Simulation summary

With SevenNet-0 (machine-learned potential), we obtain for Nb4BCP2 [P-3m1] an E_form of -0.85 eV per atom.